formula	case	method	remark	E_C of PtSe2 relative to E_vac on the polar-layer side of the stack [eV]
PtSe2 monolayer on a polar CuBiP2Se6 monolayer	√3×√3 on 1×1, 30° twist, polar layer lattice-matched by strain, its polarization P directed toward PtSe2, contact at its Cu-side surface	rev-vdW-DF2	not checked against measurements	-4.686